DFT results

formula  space group  theory  result
cubic Sr2C3 (strontium carbide)  I-43d  DFT (r2SCAN)  density 3.86 g/cm³; energy above competing phases 77 meV/atom; cohesive energy 5.38 eV/atom; states at Fermi level 0.28 per eV per atom
monoclinic CdTi5Nb6O26 (cadmium titanium niobium oxide)  P2/m  DFT (r2SCAN)  density 4.37 g/cm³; energy above competing phases 53 meV/atom; cohesive energy 6.55 eV/atom
tetragonal In4N3 (indium nitride)  I-4m2  r2SCAN+rVV10  density 6.89 g/cm³; energy above competing phases 43 meV/atom; cohesive energy 3.65 eV/atom; states at Fermi level 0.11 per eV per atom
hexagonal Ti3SiB4  P63/mmc  DFT (r2SCAN)  density 4.35 g/cm³; cohesive energy 6.41 eV/atom; states at Fermi level 0.217 per eV per atom